DFT results

Q: What does HSE give for Ir incorporated on the Ge sublattice (Ir_Ge) in hexagonal GeSb4Te7 (1 in every 4 substituted)?
A: The calculated largest gap near E_F is 0.474 eV and the calculated gap between the highest occupied and lowest unoccupied levels is 0.000 eV.
As measured, GeSb4Te7 (amorphous) has an optical gap of 0.5 eV (film, optical transmission).

Task: estimate the LDA result for the (010) surface of CoNi2Te2 (Ibam) (10.4 Å film).
Answer: work function φ 4.4 eV

Task: estimate the r2SCAN+D3(BJ) result for Ti6ZnAs2 (#189).
Answer: average volume per atom 16 Å^3/atom

Task: estimate the GGA-PBEsol result for a (110)-oriented Zr2O surface (#58) (11.4 Å slab).
Answer: work function φ 3.4 eV